formula	symmetry	theory	remark	magnetization M [Bohr magnetons per atom]
RbSmS₂	R-3m, rhombohedral	r2SCAN meta-GGA	4f moments left out	0.00
Ga4GeAs2Se	I-42m	r²SCAN+rVV10	-	0.00
AgScSe₂	P3m1, trigonal	r2SCAN meta-GGA	-	0.00
beta-uranium disilicide	-	r2SCAN meta-GGA	-	0.00
lithium aluminum molybdate (LiAlMo₂O₈)	P-1, triclinic	HSEsol	-	0.00
Rb₂TeS₄	P2₁/c, monoclinic	r²SCANh	-	0.00
tetragonal dysprosium niobate	-	PBE0	4f moments left out	0.00
CsCl-type MgRh	Pm-3m, cubic	r2SCAN meta-GGA	-	0.00